DFT results

r²SCAN gives the iridium tungsten oxide IrWO₅ (space group #38) a density of states within about 0.2 eV of the Fermi level of 0.236 states/eV per atom.
GGA-PBEsol predicts that YbMn2Sb2 (space group P-3m1) (remark: doubtful) has a density of states within about 0.2 eV of the Fermi level of 0.303 states/eV per atom.